Simulation summary

formula; symmetry; system; functional; remark; result
MnNiCd6; I4/mmm; at 12 GPa; PBEsol+DMFT; -; "largest lasting moment of a d shell in the paramagnet 2.889 μB; largest instantaneous moment of a d shell 3.117 μB"
CoPt; Amm2; -; PBEsol+DMFT; -; "largest lasting moment of a d shell in the paramagnet 1.427 μB; largest instantaneous moment of a d shell 1.857 μB; mass enhancement of the quasiparticles 2.859"
Fe3Zn; R-3m; -; PBEsol+DMFT; -; "largest lasting moment of a d shell in the paramagnet 0.965 μB; largest instantaneous moment of a d shell 2.021 μB; mass enhancement of the quasiparticles 2.240"
Cs2NiCl5; P4/mmm; -; PBEsol+DMFT; -; "largest lasting moment of a d shell in the paramagnet 0.915 μB; largest instantaneous moment of a d shell 1.420 μB; mass enhancement of the quasiparticles 4.429"
Sc2Ti2MoAl3; I-4m2; -; PBEsol+DMFT; -; "largest lasting moment of a d shell in the paramagnet 0.190 μB; largest instantaneous moment of a d shell 1.681 μB; mass enhancement of the quasiparticles 1.136"
MoCo5Pt6; Immm; at 2 GPa; PBEsol+DMFT; -; "largest lasting moment of a d shell in the paramagnet 1.476 μB; largest instantaneous moment of a d shell 1.839 μB; mass enhancement of the quasiparticles 2.664"
Y2NiPdAs2; Pmc21; -; PBEsol+DMFT; -; "largest lasting moment of a d shell in the paramagnet 0.019 μB; largest instantaneous moment of a d shell 0.963 μB; mass enhancement of the quasiparticles 1.053"
Zr3Co2Cu; P4/mmm; -; PBEsol+DMFT; -; "largest lasting moment of a d shell in the paramagnet 0.417 μB; largest instantaneous moment of a d shell 1.495 μB; mass enhancement of the quasiparticles 1.401"
Mg7CuO8; R-3m; at 5 GPa; PBEsol+DMFT; -; "largest lasting moment of a d shell in the paramagnet 0.923 μB; largest instantaneous moment of a d shell 0.961 μB"
TiW2S2Se4; P3m1; -; PBEsol+DMFT; -; "largest lasting moment of a d shell in the paramagnet 0.096 μB; largest instantaneous moment of a d shell 1.464 μB; mass enhancement of the quasiparticles 1.074"
VSn2; P6422; -; PBEsol+DMFT; -; "largest lasting moment of a d shell in the paramagnet 0.947 μB; largest instantaneous moment of a d shell 2.258 μB; mass enhancement of the quasiparticles 1.889"
Cu2MnSiS3Se; Cm; at 5 GPa; PBEsol+DMFT; -; "largest lasting moment of a d shell in the paramagnet 4.760 μB; largest instantaneous moment of a d shell 4.786 μB"
MnFe2Al4; R-3m; -; PBEsol+DMFT; not the ground state; "largest lasting moment of a d shell in the paramagnet 2.920 μB; largest instantaneous moment of a d shell 3.182 μB"
MnSn6; Cmcm; -; PBEsol+DMFT; -; "largest lasting moment of a d shell in the paramagnet 3.257 μB; largest instantaneous moment of a d shell 3.462 μB"
orthorhombic La2CuO4; -; sheared by +2.25% between the [001] and [100] axes; PBEsol+DMFT; -; "largest lasting moment of a d shell in the paramagnet 0.794 μB; largest instantaneous moment of a d shell 0.919 μB"
hexagonal SrNiO3; P63/mmc; -; PBEsol+DMFT; -; "largest lasting moment of a d shell in the paramagnet 0.050 μB; largest instantaneous moment of a d shell 1.175 μB"